When the initial uptake of RuO4 after the inhibitor bis(dimethylamino)dimethylsilane (100 Pa; a full layer wherever it stays) on bare TiN(100) versus amorphous Si3N4 with 4.3 NH2 and 4.3 NH per nm² (precursor at 10 Pa) is calculated with transition-state theory on optB88-vdW//r2SCAN+rVV10 (no better than guessing on published processes) (remark: r2SCAN+rVV10 missed its lab check on sticking probabilities; first steps on ideal surfaces, not a film's selectivity; one patch of a glass that a learned potential made; the limits are for a further step that takes 1 s or no time; the slab has a lower form; this approach missed its lab check on selectivity; uptake on TiN(100) may be too high), the lower limit of log10 of the uptake rate on TiN(100) over that on Si3N4 at 350 °C is 6.7 and the upper-bound log10 uptake-rate ratio TiN(100)/Si3N4 at 350 °C is 8.4.